Cr2Ti2O7 [P-1]
functional: r2SCAN+U
lowest zone-center optical phonon frequency: 156 cm-1

Gd2MgHfO6 [Ibca]
functional: r²SCAN
lowest zone-center optical phonon frequency: 76 cm-1